Computed values

| crystal | symmetry | functional | volume [Å³/atom] |
|---|---|---|---|
| MnB2O4 | C2/c | r2SCAN+U | 8.4 |